First-principles data

| Crystal | Space group | Method | Remark | ΔE (vs. P3121 phase) [meV/atom] |
|---|---|---|---|---|
| GeS$_2$ | No. 194 | LDA | doubtful: it includes the strain energy of another functional's geometry | 288.6 |